crystal, case, functional, remark, result
bare Cu2O(111), "C atom (in C4H10AlO; bonded to 3 H and C) of reacted AlMe2(OiPr) (split into C4H10AlO (on Cu and O) and CH3 (on O)), coverage 0.81 per nm²", PBEsol ΔSCF on r²SCAN+rVV10 geometries, "not checked against measurements; another termination may be more stable; the surface is metastable, as it has a lower form; includes a rearrangement of the slab; other products may be lower", C 1s XPS chemical shift vs. C bonded to 3 H and one C in gaseous Me2Al(OiPr) -0.23 eV
surface-hydroxylated m-HfO2(-111) (2.3 OH_t and 2.3 OH_br per nm²), "C atom (in C4FeO4; bonded to O and Fe; one of 4 alike) of the adsorbed product of the step Fe(CO)5 → Fe(CO)4* + CO, coverage 0.76 × 10¹⁴ cm⁻²", HSE06 ΔSCF on r²SCAN+rVV10 geometries, "not checked against measurements; the product may have lower forms; less sure, as electrons probably drifted into a level that the hole pulls down", "core-level C 1s binding-energy shift (relative to C bonded to O and Fe in gaseous Fe(CO)5, a mean over 5 such atoms) -1.74 eV"
"clean Si(111) 2×2, adatom/rest-atom reconstructed", "C atom (in C2H6Al; bonded to 3 H and Al; one of 2 alike) of reacted AlMe3 (split into C2H6Al (on Si) and CH3 (on Si)), coverage 0.65 × 10¹⁴ cm⁻²", r²SCAN ΔSCF on r²SCAN+rVV10 geometries, not checked against measurements; the real surface's full reconstruction is left out; other products may be lower, "shift in C 1s binding energy from that of C bonded to 3 H and Al in gaseous trimethylaluminum (TMA) -1.91 eV; initial-state contribution to ΔE_B(C 1s), referenced to the C site with one Al and 3 H neighbors in Al(CH3)3(g) -0.01 eV; final-state (screening) contribution to the C 1s core-level shift relative to C bonded to 3 H and Al in gaseous AlMe3 -1.90 eV"
"bare θ-TaN(0001), ending in Ta", "C atom (in C4H12NSi; bonded to 3 H and Si) of reacted SiMe3(NMe2) (split into C4H12NSi (on Ta), CH2 (on Ta) and H (on Ta)), coverage 1.12 × 10¹⁴ cm⁻²", PBEsol ΔSCF on r²SCAN+rVV10 geometries, "not checked against measurements; the surface is metastable, as it has a lower form; other products may be lower", "core-level C 1s binding-energy shift (relative to C bonded to 3 H and Si in gaseous SiMe3(NMe2), after adding the adsorbate-free surface's work function) -0.52 eV"
clean GaN(10-10) surface, "C atom (bonded to 3 H and Al; one of 2 alike) of intact adsorbed AlMe2Cl, coverage 1.01 × 10¹⁴ cm⁻²", r²SCAN ΔSCF on r²SCAN+rVV10 geometries, "not checked against measurements; at best metastable, as a reacted form is lower", shift in C 1s binding energy from that of C bonded to 3 H and Al in gas-phase dimethylaluminum chloride (DMAC) -2.08 eV; ΔE_i of the C 1s level w.r.t. C bonded to 3 H and Al in gaseous AlMe2Cl -0.67 eV; final-state part of the C 1s binding-energy shift vs. C bonded to 3 H and Al in gas-phase AlMe2Cl -1.41 eV
bare amorphous InGaZnO4, "C atom (bonded to O and Co; C-O 1.16 Å, C-Co 1.72 Å) of intact adsorbed dicobalt hexacarbonyl tert-butylacetylene, coverage 0.86 per nm²", HSE06 ΔSCF on r²SCAN+rVV10 geometries, "not checked against measurements; one small patch, and a learned potential made the glass; less sure, as electrons probably drifted into a level that the hole pulls down", "core-level C 1s binding-energy shift (relative to C bonded to O and Co in gaseous CCTBA, a mean over 6 such atoms) 0.13 eV"
Ir(111) (clean surface), "C atom (bonded to H and 2 C, and to Ir of the surface; one of 3 alike) of intact adsorbed HfCp(NMe2)3, coverage 0.98 × 10¹⁴ cm⁻²", r²SCAN ΔSCF on r²SCAN+rVV10 geometries, "not checked against measurements; partly dissociated, with a bond stretched by over 18%", "core-level C 1s binding-energy shift (relative to C bonded to H, 2 C and Hf in gaseous HfCp(NMe2)3, after adding the adsorbate-free surface's work function) -0.75 eV; initial-state part of the C 1s shift (relative to C bonded to H, 2 C and Hf in gaseous HfCp(NMe2)3, after adding the adsorbate-free surface's work function) 1.79 eV; final-state (screening) part of the C 1s shift (relative to C bonded to H, 2 C and Hf in gaseous HfCp(NMe2)3, after adding the adsorbate-free surface's work function) -2.54 eV"
clean Ge(100)-p(2×2) surface with asymmetric dimers, "C atom (in C2H6N; bonded to 3 H and N; one of 2 alike) of the adsorbed product of the step Zr(NMe2)4 → Zr(NMe2)3* + NMe2*, coverage 0.78 × 10¹⁴ cm⁻²", PBEsol ΔSCF on r²SCAN+rVV10 geometries, not checked against measurements; the product may have lower forms, "C 1s core-level shift (CLS) vs. gas-phase Zr(NMe2)4 C bonded to 3 H and N, mean of 8 alike atoms -0.93 eV"
Ta(110) (clean surface), "C atom (in C8H13Pt; bonded to H and 2 C, and to 2 Ta of the surface) of reacted Pt(MeCp)Me3 (split into C8H13Pt (on Ta) and CH3 (on Ta)), coverage 0.81 × 10¹⁴ cm⁻²", r²SCAN ΔSCF on r²SCAN+rVV10 geometries, not checked against measurements; other products may be lower, "core-level C 1s binding-energy shift (relative to C bonded to H, 2 C and Pt in gaseous Pt(MeCp)Me3, C-C 1.43 Å, C-Pt 2.33 Å, after adding the adsorbate-free surface's work function) -1.09 eV; initial-state part of the C 1s shift (relative to C bonded to H, 2 C and Pt in gaseous Pt(MeCp)Me3, C-C 1.43 Å, C-Pt 2.33 Å, after adding the adsorbate-free surface's work function) 1.35 eV; final-state (screening) part of the C 1s shift (relative to C bonded to H, 2 C and Pt in gaseous Pt(MeCp)Me3, C-C 1.43 Å, C-Pt 2.33 Å, after adding the adsorbate-free surface's work function) -2.44 eV"
α-cristobalite SiO2(101) surface with 4.9 single silanol groups per nm², "C atom (in C4H13N2OZr; bonded to 3 H and N; C-N 1.47 Å; one of 3 alike) of the adsorbed product of the step O-Zr(NMe2)3* + H2O → O-Zr(NMe2)2(OH)* + HNMe2 (earlier: Zr(NMe2)4 binds at O-H and loses NMe2 as HNMe2), coverage 0.61 × 10¹⁴ cm⁻²", r²SCAN ΔSCF on r²SCAN+rVV10 geometries, not checked against measurements; the product may have lower forms, "C 1s core-level shift (CLS) vs. gas-phase Zr(NMe2)4 C bonded to 3 H and N, mean of 8 alike atoms 0.15 eV; initial-state part of the C 1s shift (relative to C bonded to 3 H and N in gaseous Zr(NMe2)4, a mean over 8 such atoms) 0.67 eV; relaxation (final-state) contribution to the C 1s core-level shift relative to C bonded to 3 H and N in gaseous Zr[N(CH3)2]4, mean over 8 such atoms -0.52 eV"
"AlN(0001), with three F for every four top Al atoms", "C atom (in C2H5; bonded to 3 H and C, and to Al of the surface) of reacted ZnEt2 (split into C2H5Zn (on F) and C2H5 (on Al)), coverage 1.00 per nm²", r²SCAN ΔSCF on r²SCAN+rVV10 geometries, not checked against measurements; the slab has an unscreened polarization field; other products may be lower, core-level C 1s binding-energy shift relative to C bonded to 3 H and C in gaseous ZnEt2 0.46 eV; initial-state part of the C 1s shift (relative to C bonded to 3 H and C in gaseous ZnEt2) 2.01 eV; ΔBE_fs of C 1s referenced to C bonded to 3 H and C in gaseous ZnEt2 -1.55 eV
bare α-Al2O3(0001), "C atom (bonded to 2 C and 2 Co) of intact adsorbed dicobalt hexacarbonyl tert-butylacetylene, coverage 0.73 per nm²", HSE06 ΔSCF on r²SCAN+rVV10 geometries, not checked against measurements; a bond of the surface opens, core-level C 1s binding-energy shift (relative to C bonded to 2 C and 2 Co in gaseous CCTBA) -0.06 eV
pristine (010) facet of Pnma NiSi (smallest lattice constant b), "C atom (bonded to 2 C and N; one of 2 alike) of intact adsorbed benzotriazole, coverage 0.89 × 10¹⁴ cm⁻²", PBEsol ΔSCF on r²SCAN+rVV10 geometries, "not checked against measurements; the thin slab distorts; the surface is metastable, as it has a lower form", "core-level C 1s binding-energy shift (relative to C bonded to N and 2 C in gaseous benzotriazole, a mean over 2 such atoms, after adding the adsorbate-free surface's work function) -1.25 eV"
Cu(111) (clean surface), "C atom (bonded to 3 F and C; one of 2 alike) of intact adsorbed hexafluoroacetylacetone (enol), coverage 1.14 × 10¹⁴ cm⁻²", r²SCAN ΔSCF on r²SCAN+rVV10 geometries, not checked against measurements, "core-level C 1s binding-energy shift (relative to C bonded to 3 F and C in gaseous Hhfac, a mean over 2 such atoms, after adding the adsorbate-free surface's work function) -2.83 eV; initial-state part of the C 1s shift (relative to C bonded to 3 F and C in gaseous Hhfac, a mean over 2 such atoms, after adding the adsorbate-free surface's work function) -0.50 eV; final-state (screening) part of the C 1s shift (relative to C bonded to 3 F and C in gaseous Hhfac, a mean over 2 such atoms, after adding the adsorbate-free surface's work function) -2.33 eV"
clean monoclinic ZrO2(-111) surface, "C atom (bonded to 3 H and N; one of 4 alike) of intact adsorbed Hf(NEtMe)4, coverage 0.75 × 10¹⁴ cm⁻²", r²SCAN ΔSCF on r²SCAN+rVV10 geometries, not checked against measurements, "carbon 1s core-electron binding-energy shift relative to C bonded to 3 H and N in gaseous Hf(NEtMe)4, averaged over 4 such atoms -0.81 eV; C 1s ΔE_i, initial-state part, relative to C bonded to 3 H and N in gaseous Hf(NEtMe)4, averaged over 4 such atoms 0.39 eV; C 1s CLS final-state contribution (ref. C bonded to 3 H and N, gaseous Hf(NEtMe)4, mean over 4 such atoms) -1.20 eV"
"chlorinated rutile TiO2(110), with 2.6 terminal Cl and 2.6 bridging Cl per nm²", "C atom (bonded to 2 H, C and S) of intact adsorbed EtSH, coverage 0.87 × 10¹⁴ cm⁻²", HSE06 ΔSCF on r²SCAN+rVV10 geometries, not checked against measurements, "core-level C 1s binding-energy shift relative to C bonded to 2 H, C and S in gaseous EtSH -0.24 eV"